Q: What does r2SCAN+rVV10 give for an YZn(100)/CaGeN2(001) stack?
A: The minimum interfacial distance is 2.21 Å and the interfacial dipole is 0.581 eV.

Q: What does r2SCAN+rVV10 give for a Be(0001)/CaNb2O6(100) stack (remark: this method failed a lab check: work of separation)?
A: The work of separation per unit area is 0.380 J/m^2.

Task: estimate the r2SCAN+rVV10 with HSE06 band edges result for LuPO4(100)/Si(111).
Answer: valence-band edge of the film above that of the substrate -4.82 eV and conduction-band edge of the film above that of the substrate 2.36 eV

Q: What does r2SCAN+rVV10 give for a TiN(100)/KBrO3(11-20) stack?
A: The minimum interfacial distance is 1.65 Å and the interfacial dipole is -1.83 eV.